compound, space group, system, theory, result
Ba2CuF6, Cmce, "neutral copper monovacancy, relative to the pure elements, supercell of 36 atoms", SevenNet-l3i5 (machine-learned potential), E_form 2.37 eV
KLi2Au3P2, R-3m, -, GGA-PBEsol, heat of formation -0.40 eV per atom